RPBE ΔSCF on r2SCAN+rVV10 geometries gives a surface Mo atom (bonded to O and 10 Mo, and to Co of the adsorbate; 1.1 Å below the adsorbate-free surface's top heavy atom) beside reacted dicobalt hexacarbonyl tert-butylacetylene (rearranged) on O-covered Mo(110) (0.50 ML, threefold sites, 2×1) (surface coverage 0.55 nm⁻²) (remark: its lab check passed, but had no case like this; other products may be lower) a core-level Mo 3d5/2 binding energy (from the Fermi level, calibrated to one measured line) of 228.01 eV and a core-level Mo 3d5/2 binding-energy shift (relative to the substrate's own line) of 0.12 eV.